At the r2SCAN+rVV10 level, C₂₄H₂₀Cd₂Cl₂N₁₂O₂ in #2 shows a bulk modulus of 11 GPa.
According to DFT (r2SCAN), CaGeSeO₆ in #163 has a bulk modulus of 128 GPa.
According to DFT (r2SCAN), La₆YAg₂ in #12 has a bulk modulus of 34 GPa.
At the DFT (r2SCAN) level, BaAgAuGa2 in Imm2 shows a bulk modulus of 62 GPa.
At the r2SCAN+rVV10 level, BaGdCuTe3 in Cmcm shows a bulk modulus of 41 GPa.
At the DFT (r2SCAN) level, Al3BC3 in P63cm shows a bulk modulus of 159 GPa. When Al3BC3 (phase not stated) is measured, the bulk modulus is 123 GPa (ceramic).
At the DFT (r2SCAN) level, NiIr2S4 in Fd-3m shows a bulk modulus of 94 GPa.
At the DFT (r2SCAN) level, CuP₂O₆ in #15 shows a bulk modulus of 57 GPa.
At the DFT (r2SCAN) level, Pd₃CuGa in #63 shows a bulk modulus of 174 GPa.
At the DFT (r2SCAN) level, PdIrTe₃ in #36 shows a bulk modulus of 105 GPa.
At the DFT (r2SCAN) level, Mn₂GeSe₄ in #62 shows a bulk modulus of 51 GPa.
At the DFT (r2SCAN) level, YRu2Si2 in I4/mmm shows a bulk modulus of 160 GPa.
According to DFT (r2SCAN), YNiP₂ in #119 has a bulk modulus of 128 GPa.
According to DFT (r2SCAN), Ca₃Mg₂Sn₄ in #12 has a bulk modulus of 42 GPa.
At the r2SCAN+U level, (NH₄)₂NaCrF₆ in #225 shows a bulk modulus of 45 GPa.
At the DFT (r2SCAN) level, Nb₅W₄Rh in #123 shows a bulk modulus of 240 GPa.
According to DFT (r2SCAN), Ta₃Mo₂Fe in #123 has a bulk modulus of 225 GPa.
At the DFT (r2SCAN) level, CaGeN2 in I-42d shows a bulk modulus of 126 GPa.
At the DFT (r2SCAN) level, La₃FeC₄ in #12 shows a bulk modulus of 89 GPa.
According to DFT (r2SCAN), Ca₂LaZn₂In₂ in #166 has a bulk modulus of 36 GPa.
According to DFT (r2SCAN), Li₈SnO₆ in #148 has a bulk modulus of 103 GPa.
According to r2SCAN+rVV10, C₁₂H₁₂N₄NiO₄ in #70 has a bulk modulus of 24 GPa.
At the DFT (r2SCAN) level, MgHfWO₆ in #102 shows a bulk modulus of 185 GPa.
At the DFT (r2SCAN) level, RuPd₂In₃ in #123 shows a bulk modulus of 148 GPa.